Relaxed structures from a DFT study of these cases:
- an O vacancy with added N near the interface of orthorhombic Hf0.5Zr0.5O2(100) on amorphous Al2O3
- an O vacancy near the interface of orthorhombic Hf0.5Zr0.5O2(100) on amorphous Al2O3

They can include metastable forms and reference structures, such as a clean host or a free molecule. Learned potentials proposed many of the starting structures, and made any amorphous part.

A periodic cell (Al54Hf25NO180Zr25, charge +2, net moment 1 μB), relaxed in r2SCAN:
285
Lattice="11.3069 0 0 0.0483 11.343 0 0 0 24.4208" pbc="T T T"
O 6.21 1.584 0.099
O 7.107 3.967 0.077
O 3.619 8.184 0.102
O 7.494 8.724 0.122
O 4.498 10.758 0.098
O 1.399 3.415 0.174
O 4.689 4.48 0.217
O 8.617 6.136 0.152
O 10.074 10.099 0.368
O 8.95 2.178 0.462
O 11.126 6.464 0.513
O 1.826 10.996 0.509
Zr 6.428 11.083 0.938
Zr 4.139 6.386 1.042
Zr 1.911 1.653 1.142
Zr 8.865 4.272 1.143
Zr 11.092 8.342 1.22
Hf 5.541 3.038 1.45
Hf 1.071 5.076 1.409
Hf 9.867 0.627 1.534
Hf 7.536 7.225 1.495
Hf 3.25 9.728 1.456
O 3.789 1.814 1.806
O 8.173 10.947 1.967
O 10.65 4.03 2.061
O 1.544 8.596 2.057
O 5.922 6.172 2.225
O 9.437 7.926 2.411
O 0.407 1.136 2.492
O 2.791 5.639 2.521
O 5.085 10.21 2.477
O 7.308 3.41 2.567
O 6.066 1.209 2.694
O 3.863 7.996 2.721
O 1.629 3.391 2.777
O 8.364 5.677 2.783
O 10.584 10.264 2.828
O 0.369 6.397 3.099
O 7.092 8.539 3.111
O 2.639 10.94 3.113
O 9.385 1.759 3.205
O 4.872 3.933 3.213
Zr 4.347 0.644 3.705
Zr 8.805 9.668 3.689
Zr 11.139 2.897 3.767
Zr 6.583 5.13 3.848
Zr 2.111 7.426 3.77
Hf 7.547 1.848 4.056
Hf 3.065 4.086 4.096
Hf 9.871 6.378 4.054
Hf 5.319 8.659 4.075
Hf 0.798 10.902 4.072
O 3.161 2.019 4.621
O 9.987 4.344 4.648
O 0.933 8.861 4.633
O 7.699 11.115 4.618
O 5.431 6.616 4.692
O 0.138 1.279 5.125
O 2.402 5.822 5.123
O 9.203 8.099 5.086
O 4.676 10.393 5.127
O 6.926 3.536 5.189
O 5.787 1.31 5.358
O 1.293 3.553 5.393
O 8.079 5.841 5.372
O 3.537 8.128 5.365
O 10.339 10.378 5.39
O 8.832 2.029 5.813
O 4.331 4.289 5.838
O 11.113 6.567 5.807
O 6.603 8.849 5.815
O 2.068 11.076 5.829
Zr 1.946 1.787 6.38
Zr 8.736 4.093 6.387
Zr 4.22 6.366 6.385
Zr 11.001 8.634 6.357
Zr 6.496 10.907 6.365
Hf 9.972 0.624 6.68
Hf 5.491 2.881 6.724
Hf 0.953 5.144 6.695
Hf 7.753 7.422 6.695
Hf 3.25 9.696 6.72
O 3.783 1.715 7.289
O 10.57 3.989 7.284
O 6.075 6.264 7.251
O 1.525 8.567 7.289
O 8.318 10.814 7.283
O 0.44 1.111 7.733
O 2.718 5.65 7.706
O 7.259 3.41 7.768
O 9.518 7.949 7.763
O 5.044 10.195 7.809
O 6.146 1.151 8.023
O 1.604 3.382 8.032
O 8.446 5.673 7.985
O 3.894 7.944 7.981
O 10.663 10.183 7.973
O 9.39 1.766 8.461
O 4.898 3.99 8.484
O 0.357 6.273 8.461
O 7.167 8.509 8.482
O 2.678 10.81 8.48
Zr 4.376 0.595 9.015
Zr 11.082 2.887 9.018
Zr 6.622 5.166 9.004
Zr 2.098 7.37 8.971
Zr 8.881 9.704 9.001
Hf 0.792 10.87 9.245
Hf 3.084 4.024 9.314
Hf 9.858 6.391 9.344
Hf 7.595 1.892 9.379
Hf 5.364 8.587 9.36
O 5.382 6.554 9.834
O 3.203 1.995 9.916
O 7.73 11.173 9.917
O 10.036 4.367 9.994
O 0.976 8.835 9.965
O 2.442 5.723 10.24
O 0.131 1.229 10.308
O 7.007 3.599 10.362
O 9.251 8.128 10.427
O 4.697 10.345 10.543
O 8.06 5.885 10.554
O 3.511 8.034 10.598
O 10.299 10.438 10.572
O 5.765 1.354 10.709
O 1.288 3.509 10.697
O 2.01 10.999 11.049
O 6.649 8.883 11.085
O 8.858 2.011 11.159
O 4.363 4.216 11.236
O 11.099 6.63 11.195
Zr 1.857 1.64 11.485
Zr 4.133 6.263 11.614
Zr 10.997 8.763 11.617
Zr 6.628 10.882 11.583
Zr 8.621 4.152 11.659
Hf 3.131 9.563 11.827
Hf 0.815 5.085 11.886
Hf 7.841 7.396 11.958
Hf 10.042 0.651 12.132
Hf 5.308 2.729 12.204
O 5.959 6.638 12.383
O 3.412 1.971 12.731
O 10.467 4.125 12.656
O 2.365 5.995 12.712
O 8.472 10.7 12.668
O 1.509 8.571 12.805
O 0.423 1.646 12.931
O 7.101 3.28 12.988
O 8.329 5.704 13.135
O 9.585 8.087 13.147
O 11.102 10.355 13.074
O 5.98 0.633 13.231
O 3.952 7.703 13.398
O 7.2 8.423 13.717
N 3.923 10.205 13.681
O 2.675 10.783 13.656
O 9.48 1.942 13.894
Al 11.006 2.985 13.949
O 1.392 3.916 13.867
Al 5.669 7.507 13.988
Al 8.642 9.519 14.046
Al 2.21 7.179 14.06
Al 2.873 2.883 14.161
O 4.426 3.727 14.152
Al 1.12 9.906 14.204
Al 7.979 2.678 14.371
O 0.359 6.439 14.523
Al 10.174 7.353 14.74
Al 7.758 5.622 14.8
Al 6.397 0.297 14.895
O 5.994 5.926 14.857
Al 4.488 5.065 15.251
O 2.816 5.812 15.325
O 1.814 8.508 15.257
O 7.786 10.513 15.285
O 8.203 4.057 15.448
Al 1.009 4.984 15.406
O 10.123 9.055 15.358
O 7.01 1.787 15.476
O 2.268 2.106 15.514
Al 4.355 9.767 15.454
O 10.873 3.851 15.599
O 5.351 8.348 15.576
O 0.792 10.969 15.646
O 8.901 6.626 15.727
O 5.133 11.274 15.966
Al 1.609 0.946 16.54
Al 11.007 9.982 16.606
Al 9.465 3.897 16.72
O 3.211 9.985 16.721
O 4.439 4.839 16.998
Al 2.205 8.625 17.015
Al 8.192 10.272 16.998
Al 6.165 8.076 17.148
Al 7.356 1.964 17.183
O 1.208 5.248 17.227
O 9.101 2.26 17.33
O 7.885 8.589 17.373
Al 2.952 5.657 17.536
O 6.686 6.39 17.471
O 9.791 10.862 17.45
Al 4.322 11.116 17.624
Al 8.599 6.846 17.701
O 7.275 0.277 17.753
O 0.419 1.347 17.79
O 3.151 7.382 17.766
O 0.709 9.165 17.806
O 2.801 0.781 17.865
O 6.457 3.188 17.879
Al 5.944 4.811 17.948
O 5.378 9.43 17.947
O 9.077 5.053 17.988
O 10.352 7.163 18.258
Al 10.069 1.114 18.35
Al 0.238 5.868 18.597
O 5.069 0.322 19.091
Al 1.626 1.135 19.198
O 3.138 5.372 19.339
Al 0.043 8.345 19.318
Al 6.914 0.14 19.479
O 1.25 7.032 19.462
Al 5.04 9.24 19.646
O 1.695 2.887 19.75
O 5.857 4.92 19.702
O 8.013 6.793 19.721
O 10.235 2.187 19.814
O 10.892 4.793 19.822
Al 3.087 7.26 19.795
O 8.874 0.236 19.897
O 5.04 7.491 19.853
O 3.252 9.224 19.85
Al 9.078 5.152 19.991
O 0.53 11.195 19.97
O 9.826 8.915 20.143
O 8.127 3.735 20.324
Al 3.082 3.901 20.272
O 6.866 1.638 20.392
O 4.468 2.843 20.371
Al 0.121 3.259 20.45
Al 6.332 6.444 20.35
O 6.476 10.04 20.364
O 2.743 0.568 20.521
Al 4.417 1.101 20.513
Al 6.294 3.376 20.526
Al 8.641 2.033 20.646
Al 10.271 10.595 20.665
Al 2.062 10.256 20.753
O 0.827 8.954 20.97
Al 8.916 7.708 21.164
O 9.322 6.006 21.596
O 3.05 7.189 21.793
O 5 0.3 21.992
O 2.54 4.318 21.952
O 0.251 2.788 22.146
O 6.421 6.253 22.085
O 7.746 8.709 22.053
Al 6.33 10.317 22.117
O 6.265 3.505 22.32
O 8.776 2.072 22.403
O 0.475 6.372 22.437
Al 0.28 8.127 22.415
O 2.782 10.112 22.421
O 10.293 10.596 22.408
O 5.298 8.904 22.53
Al 2.134 5.923 22.643
Al 3.597 8.57 22.801
Al 1.826 3.005 22.936
O 9.877 8.012 22.91
Al 3.638 0.142 23.139
Al 6.583 7.786 23.111
Al 10.067 6.017 23.308
O 2.755 1.619 23.401
Al 7.346 2.477 23.441
Al 10.212 2.486 23.42
Al 6.059 4.974 23.414
Al 8.847 9.6 23.409
O 7.453 10.898 23.374
O 10.043 4.238 23.785
O 0.822 8.958 23.832
Al 0.254 10.698 23.816
O 11.153 1.115 24.242
O 5.92 6.691 24.336
O 2.411 5.848 24.373

A periodic cell (Al54Hf25NO180Zr25, charge +3, net moment 2 μB), relaxed in r2SCAN:
285
Lattice="11.3069 0 0 0.0483 11.343 0 0 0 24.4208" pbc="T T T"
O 6.205 1.582 0.095
O 7.102 3.963 0.08
O 8.611 6.136 0.144
O 3.622 8.188 0.104
O 7.493 8.722 0.11
O 4.491 10.765 0.09
O 1.393 3.408 0.177
O 4.686 4.48 0.213
O 8.938 2.175 0.449
O 10.072 10.097 0.366
O 11.118 6.457 0.511
O 1.805 10.988 0.527
Zr 6.425 11.081 0.92
Zr 4.138 6.386 1.035
Zr 1.908 1.645 1.139
Zr 8.863 4.276 1.133
Zr 11.091 8.336 1.21
Hf 5.54 3.038 1.443
Hf 1.069 5.074 1.406
Hf 3.243 9.734 1.45
Hf 9.865 0.627 1.526
Hf 7.532 7.23 1.484
O 3.784 1.814 1.813
O 8.168 10.949 1.964
O 10.645 4.031 2.058
O 1.538 8.6 2.055
O 5.916 6.183 2.219
O 9.431 7.934 2.408
O 0.401 1.144 2.493
O 2.788 5.646 2.522
O 5.077 10.22 2.478
O 7.304 3.42 2.564
O 6.067 1.215 2.69
O 3.857 8.005 2.725
O 1.625 3.397 2.779
O 8.361 5.685 2.779
O 10.578 10.276 2.833
O 0.363 6.406 3.097
O 7.084 8.546 3.108
O 2.635 10.944 3.123
O 9.382 1.766 3.198
O 4.869 3.941 3.21
Zr 4.343 0.657 3.694
Zr 8.794 9.678 3.674
Zr 11.132 2.905 3.758
Zr 6.577 5.142 3.836
Zr 2.103 7.439 3.762
Hf 7.544 1.861 4.043
Hf 9.864 6.395 4.044
Hf 3.06 4.099 4.086
Hf 5.31 8.676 4.068
Hf 0.794 10.911 4.071
O 3.16 2.031 4.631
O 9.984 4.36 4.647
O 0.928 8.873 4.637
O 7.697 11.127 4.621
O 5.424 6.631 4.688
O 0.14 1.291 5.129
O 2.399 5.838 5.12
O 9.198 8.116 5.085
O 4.674 10.411 5.142
O 6.924 3.55 5.181
O 5.782 1.327 5.347
O 1.285 3.571 5.391
O 8.072 5.858 5.371
O 3.529 8.152 5.376
O 10.342 10.393 5.402
O 8.834 2.046 5.81
O 4.322 4.307 5.837
O 11.11 6.588 5.807
O 6.594 8.867 5.819
O 2.065 11.087 5.855
Zr 1.939 1.804 6.372
Zr 8.736 4.109 6.369
Zr 4.215 6.387 6.372
Zr 10.998 8.65 6.351
Zr 6.498 10.926 6.35
Hf 9.977 0.641 6.678
Hf 5.484 2.897 6.698
Hf 0.957 5.167 6.68
Hf 7.748 7.443 6.682
Hf 3.257 9.717 6.729
O 6.067 6.284 7.246
O 3.779 1.719 7.304
O 10.568 4.024 7.29
O 1.525 8.604 7.3
O 8.318 10.825 7.281
O 0.444 1.123 7.742
O 7.242 3.443 7.748
O 2.714 5.679 7.701
O 9.507 7.973 7.758
O 5.05 10.223 7.853
O 6.153 1.177 7.996
O 1.604 3.402 8.022
O 8.44 5.693 7.993
O 3.908 7.969 7.993
O 10.653 10.207 7.998
O 9.391 1.811 8.451
O 4.891 4.011 8.482
O 0.36 6.302 8.464
O 7.151 8.524 8.487
O 2.687 10.803 8.557
Zr 4.391 0.628 9.01
Zr 11.08 2.92 8.998
Zr 6.601 5.2 8.978
Zr 2.105 7.401 8.959
Zr 8.856 9.726 8.999
Hf 7.58 1.951 9.332
Hf 3.078 4.039 9.306
Hf 9.864 6.419 9.318
Hf 0.788 10.855 9.257
Hf 5.355 8.63 9.386
O 3.184 1.999 9.913
O 5.38 6.596 9.859
O 7.754 11.235 9.892
O 10.049 4.415 10.009
O 0.919 8.819 9.956
O 2.443 5.747 10.219
O 0.132 1.236 10.296
O 7.032 3.658 10.332
O 9.257 8.149 10.421
O 8.045 5.946 10.56
O 3.483 8.086 10.62
O 10.323 10.449 10.617
O 5.766 1.42 10.658
O 1.277 3.526 10.687
O 4.698 10.387 10.668
O 8.861 2.088 11.131
O 6.725 8.942 11.068
O 4.34 4.234 11.245
O 11.05 6.659 11.241
O 1.938 10.941 11.228
Zr 1.864 1.645 11.461
Zr 4.082 6.275 11.576
Zr 10.999 8.754 11.609
Zr 6.66 10.984 11.572
Zr 8.602 4.202 11.655
Hf 0.768 5.079 11.884
Hf 7.83 7.417 11.905
Hf 10.053 0.757 12.032
Hf 3.178 9.576 11.954
Hf 5.304 2.728 12.246
O 5.912 6.735 12.425
O 8.512 10.831 12.625
O 3.386 1.928 12.737
O 10.418 4.15 12.674
O 2.311 6.035 12.675
O 1.428 8.618 12.831
O 0.426 1.671 12.908
O 7.102 3.361 12.983
O 8.28 5.801 13.149
O 6.007 0.834 13.167
O 9.443 8.211 13.211
O 3.84 7.791 13.339
O 10.977 10.384 13.274
N 6.178 9.636 13.554
O 1.362 3.935 13.816
O 6.89 8.621 13.758
O 9.479 1.945 13.859
Al 10.989 2.994 13.949
O 3.092 10.336 13.869
Al 5.412 7.366 14.049
Al 9.33 9.933 14.018
Al 2.829 2.881 14.129
O 4.407 3.683 14.139
Al 2.12 7.157 14.071
Al 1.273 9.909 14.245
Al 7.962 2.65 14.34
O 0.308 6.437 14.517
Al 6.481 0.182 14.771
Al 7.718 5.586 14.809
Al 10.119 7.374 14.764
O 5.925 5.86 14.865
Al 4.121 9.793 15.244
O 8.052 10.537 15.184
Al 4.426 4.97 15.293
O 2.799 5.779 15.255
O 1.829 8.446 15.313
O 7.035 1.693 15.423
O 8.201 4.028 15.421
Al 1 4.976 15.407
O 10.294 9.04 15.424
O 2.211 2.212 15.529
O 10.865 3.85 15.595
O 5.145 8.306 15.554
O 8.827 6.645 15.709
O 0.897 10.986 15.65
O 5.163 11.135 15.793
Al 1.659 0.989 16.547
Al 9.448 3.874 16.716
O 3.226 9.963 16.72
Al 11.147 9.993 16.665
Al 8.28 10.237 16.931
O 4.388 4.777 17.031
Al 7.37 1.909 17.127
Al 6.088 8.079 17.098
Al 2.274 8.581 17.06
O 1.217 5.239 17.226
O 9.117 2.226 17.308
O 7.835 8.583 17.297
O 6.635 6.39 17.439
O 9.863 10.829 17.455
Al 4.391 11.056 17.548
Al 2.942 5.607 17.639
O 7.313 0.215 17.688
Al 8.562 6.854 17.698
O 2.868 0.786 17.827
O 0.455 1.324 17.796
O 6.492 3.187 17.756
O 3.197 7.326 17.805
Al 5.943 4.785 17.926
O 0.797 9.156 17.867
O 9.067 5.056 17.963
O 5.364 9.415 17.956
O 10.347 7.173 18.229
Al 10.093 1.097 18.345
Al 0.213 5.862 18.577
O 5.122 0.348 19.005
Al 1.679 1.111 19.184
Al 0.061 8.325 19.328
Al 6.939 0.112 19.424
O 3.147 5.346 19.409
O 1.249 6.995 19.459
O 5.885 4.884 19.678
O 8.011 6.788 19.69
Al 5.047 9.199 19.652
O 10.243 2.172 19.801
O 1.716 2.86 19.76
O 10.887 4.77 19.796
Al 3.092 7.239 19.838
O 8.891 0.218 19.871
O 5.043 7.459 19.873
O 3.262 9.187 19.868
Al 9.079 5.139 19.977
O 0.56 11.193 19.985
O 9.838 8.905 20.135
O 6.881 1.621 20.345
O 8.136 3.72 20.316
Al 3.096 3.862 20.312
Al 6.34 6.412 20.338
O 6.472 10.037 20.342
O 4.492 2.822 20.375
Al 0.13 3.24 20.435
O 2.799 0.53 20.483
Al 4.47 1.074 20.456
Al 6.31 3.356 20.539
Al 8.649 2.014 20.629
Al 2.076 10.24 20.748
Al 10.29 10.587 20.657
O 0.838 8.934 20.968
Al 8.917 7.707 21.149
O 9.323 6.005 21.574
O 3.049 7.179 21.81
O 5.023 0.295 21.966
O 2.548 4.299 21.977
O 7.746 8.709 22.038
O 0.248 2.783 22.138
O 6.435 6.236 22.075
Al 6.345 10.308 22.097
O 6.279 3.491 22.323
O 8.777 2.055 22.389
O 0.472 6.359 22.436
Al 0.281 8.117 22.414
O 2.784 10.114 22.422
O 10.297 10.586 22.401
O 5.3 8.901 22.519
Al 2.131 5.908 22.651
Al 3.599 8.572 22.802
Al 1.816 2.989 22.941
O 9.875 8.003 22.904
Al 3.66 0.149 23.108
Al 6.583 7.778 23.096
Al 10.062 6.012 23.293
O 2.748 1.603 23.401
Al 7.361 2.465 23.447
Al 10.209 2.481 23.405
Al 6.062 4.967 23.409
Al 8.851 9.597 23.4
O 7.455 10.895 23.368
O 10.033 4.233 23.773
O 0.821 8.951 23.829
Al 0.253 10.694 23.812
O 11.148 1.113 24.237
O 5.917 6.687 24.323
O 2.406 5.848 24.379

A periodic cell (Al54Hf25NO180Zr25, charge +2, net moment 1 μB), relaxed in r2SCAN:
285
Lattice="11.3069 0 0 0.0483 11.343 0 0 0 24.4208" pbc="T T T"
O 6.201 1.584 0.096
O 7.1 3.964 0.081
O 8.612 6.131 0.146
O 3.62 8.188 0.103
O 7.498 8.71 0.102
O 4.486 10.768 0.087
O 1.391 3.407 0.173
O 4.682 4.478 0.212
O 8.931 2.174 0.447
O 10.069 10.092 0.367
O 11.118 6.453 0.509
O 1.8 10.989 0.525
Zr 6.417 11.086 0.926
Zr 4.135 6.387 1.036
Zr 1.904 1.644 1.139
Zr 8.86 4.275 1.137
Zr 11.088 8.329 1.211
Hf 5.536 3.041 1.448
Hf 1.069 5.072 1.408
Hf 3.239 9.736 1.45
Hf 9.86 0.626 1.53
Hf 7.532 7.229 1.484
O 3.78 1.817 1.808
O 8.162 10.949 1.959
O 10.644 4.029 2.055
O 1.534 8.601 2.054
O 5.915 6.181 2.215
O 9.428 7.936 2.407
O 0.397 1.146 2.493
O 2.785 5.648 2.522
O 5.072 10.224 2.475
O 7.301 3.422 2.567
O 6.061 1.218 2.693
O 3.852 8.008 2.723
O 1.621 3.401 2.78
O 8.358 5.685 2.779
O 10.568 10.284 2.839
O 0.359 6.409 3.093
O 7.078 8.549 3.101
O 2.63 10.947 3.12
O 9.376 1.769 3.196
O 4.864 3.943 3.211
Zr 4.337 0.661 3.702
Zr 8.788 9.68 3.681
Zr 11.129 2.907 3.765
Zr 6.574 5.146 3.843
Zr 2.099 7.443 3.767
Hf 7.54 1.866 4.053
Hf 3.057 4.102 4.094
Hf 9.862 6.396 4.051
Hf 5.306 8.679 4.071
Hf 0.789 10.914 4.078
O 3.153 2.034 4.627
O 9.98 4.361 4.646
O 0.921 8.875 4.634
O 7.694 11.132 4.618
O 5.417 6.634 4.684
O 0.133 1.296 5.129
O 2.393 5.843 5.122
O 9.193 8.119 5.084
O 4.668 10.415 5.138
O 6.919 3.556 5.187
O 5.779 1.332 5.351
O 1.284 3.574 5.395
O 8.07 5.86 5.369
O 3.526 8.156 5.372
O 10.341 10.396 5.409
O 8.828 2.05 5.812
O 4.319 4.31 5.837
O 11.105 6.59 5.805
O 6.592 8.872 5.808
O 2.06 11.093 5.85
Zr 1.934 1.809 6.385
Zr 8.729 4.114 6.382
Zr 4.21 6.391 6.381
Zr 10.99 8.654 6.365
Zr 6.493 10.931 6.359
Hf 9.97 0.645 6.69
Hf 5.482 2.904 6.715
Hf 0.948 5.169 6.694
Hf 7.744 7.449 6.688
Hf 3.249 9.721 6.734
O 6.064 6.284 7.24
O 3.777 1.723 7.297
O 10.563 4.019 7.287
O 1.516 8.611 7.294
O 8.31 10.832 7.281
O 0.44 1.127 7.74
O 2.71 5.681 7.705
O 7.243 3.448 7.763
O 9.503 7.98 7.762
O 5.043 10.227 7.845
O 6.152 1.18 7.999
O 1.594 3.409 8.033
O 8.437 5.702 7.99
O 3.891 7.974 7.982
O 10.638 10.218 8.008
O 9.385 1.809 8.456
O 4.886 4.012 8.482
O 0.348 6.31 8.457
O 7.145 8.532 8.461
O 2.681 10.808 8.549
Zr 4.391 0.629 9.02
Zr 11.072 2.923 9.015
Zr 6.603 5.21 8.996
Zr 2.097 7.404 8.967
Zr 8.838 9.738 9.02
Hf 3.076 4.047 9.324
Hf 9.85 6.436 9.335
Hf 0.785 10.855 9.265
Hf 7.577 1.948 9.361
Hf 5.352 8.634 9.383
O 5.351 6.595 9.829
O 3.172 1.998 9.903
O 0.908 8.822 9.938
O 7.75 11.236 9.915
O 10.035 4.427 9.998
O 2.413 5.755 10.227
O 0.137 1.239 10.295
O 7.008 3.663 10.356
O 9.255 8.168 10.437
O 5.76 1.419 10.649
O 8.03 5.973 10.56
O 3.48 8.095 10.623
O 10.329 10.457 10.628
O 1.271 3.525 10.699
O 4.685 10.401 10.655
O 6.704 8.939 11.002
O 8.871 2.11 11.128
O 4.314 4.242 11.222
O 11.063 6.665 11.23
O 1.947 10.932 11.233
Zr 1.868 1.637 11.47
Zr 4.091 6.286 11.584
Zr 11.013 8.764 11.618
Zr 6.629 10.974 11.619
Zr 8.598 4.248 11.661
Hf 0.785 5.094 11.888
Hf 10.045 0.766 12.042
Hf 7.822 7.496 11.954
Hf 3.214 9.581 11.981
Hf 5.325 2.752 12.23
O 5.911 6.689 12.395
O 8.511 10.858 12.632
O 3.395 1.95 12.725
O 10.428 4.164 12.666
O 2.33 6.032 12.693
O 1.446 8.621 12.822
O 0.429 1.672 12.912
O 7.111 3.401 12.985
O 6.009 0.921 13.149
O 8.299 5.824 13.151
O 9.499 8.193 13.205
O 3.857 7.81 13.348
O 10.97 10.375 13.281
O 6.021 9.845 13.518
N 6.809 8.703 13.599
O 9.482 1.961 13.848
O 1.37 3.932 13.832
Al 10.989 3.005 13.94
O 3.073 10.359 13.878
Al 5.48 7.435 14.039
Al 9.296 9.896 14.003
Al 2.847 2.886 14.131
O 4.41 3.716 14.123
Al 2.14 7.168 14.074
Al 1.275 9.914 14.245
Al 7.951 2.64 14.326
O 0.314 6.424 14.506
Al 6.484 0.109 14.701
Al 7.719 5.588 14.798
Al 10.131 7.361 14.764
O 5.941 5.887 14.857
Al 4.202 9.817 15.19
O 8.044 10.481 15.183
Al 4.443 5.009 15.272
O 2.801 5.795 15.279
O 1.788 8.441 15.309
O 7.074 1.624 15.39
O 8.185 4.019 15.416
Al 1 4.976 15.404
O 10.278 9.022 15.436
O 2.247 2.188 15.527
O 10.86 3.852 15.593
O 5.144 8.306 15.581
O 8.843 6.625 15.717
O 0.886 10.983 15.654
O 5.191 11.166 15.805
Al 1.669 0.973 16.54
Al 9.436 3.869 16.705
O 3.253 9.965 16.66
Al 11.147 9.972 16.659
Al 8.288 10.219 16.926
O 4.404 4.785 17.012
Al 2.294 8.598 17.03
Al 7.367 1.877 17.091
Al 6.094 8.074 17.092
O 1.218 5.231 17.225
O 9.115 2.217 17.296
O 7.844 8.569 17.315
O 6.644 6.381 17.445
O 9.871 10.817 17.461
Al 4.406 11.049 17.521
Al 2.95 5.614 17.604
O 7.33 0.198 17.692
O 6.496 3.165 17.723
Al 8.566 6.843 17.686
O 2.865 0.756 17.831
O 0.462 1.328 17.79
O 3.183 7.334 17.807
Al 5.956 4.767 17.906
O 0.815 9.153 17.865
O 9.063 5.043 17.966
O 5.369 9.409 17.96
O 10.353 7.161 18.231
Al 10.098 1.095 18.324
Al 0.221 5.852 18.578
O 5.125 0.348 18.992
Al 1.681 1.1 19.178
Al 0.069 8.318 19.32
Al 6.938 0.105 19.419
O 3.149 5.338 19.385
O 1.247 6.983 19.473
Al 5.046 9.19 19.648
O 5.894 4.867 19.662
O 8.014 6.777 19.694
O 10.24 2.158 19.793
O 1.716 2.85 19.759
O 10.888 4.758 19.794
Al 3.091 7.231 19.821
O 8.883 0.206 19.888
O 5.042 7.448 19.872
O 3.265 9.18 19.873
Al 9.08 5.129 19.971
O 0.561 11.187 19.986
O 9.845 8.896 20.134
O 6.875 1.613 20.347
O 8.139 3.709 20.319
Al 3.094 3.86 20.298
Al 6.34 6.399 20.325
O 6.465 10.035 20.346
Al 4.473 1.068 20.445
O 4.49 2.818 20.374
Al 0.127 3.226 20.428
O 2.8 0.525 20.484
Al 6.31 3.347 20.539
Al 8.646 1.998 20.625
Al 2.078 10.235 20.746
Al 10.289 10.58 20.654
O 0.841 8.931 20.969
Al 8.918 7.697 21.141
O 9.326 5.996 21.572
O 3.052 7.172 21.809
O 5.02 0.295 21.964
O 2.546 4.296 21.968
O 7.748 8.701 22.032
O 0.244 2.778 22.134
O 6.431 6.228 22.067
Al 6.34 10.308 22.097
O 6.278 3.487 22.323
O 8.774 2.049 22.388
O 0.473 6.355 22.437
Al 0.28 8.114 22.412
O 2.784 10.11 22.422
O 10.296 10.578 22.4
O 5.301 8.898 22.521
Al 2.132 5.905 22.647
Al 3.6 8.567 22.799
Al 1.813 2.987 22.935
O 9.875 7.996 22.904
Al 3.656 0.148 23.102
Al 6.585 7.771 23.088
Al 10.062 6.007 23.292
O 2.743 1.601 23.397
Al 10.205 2.478 23.403
Al 6.058 4.964 23.407
Al 8.848 9.589 23.399
O 7.451 10.888 23.369
Al 7.362 2.465 23.45
O 10.03 4.229 23.773
O 0.818 8.947 23.829
Al 0.248 10.69 23.814
O 11.141 1.111 24.237
O 5.913 6.684 24.317
O 2.405 5.845 24.378
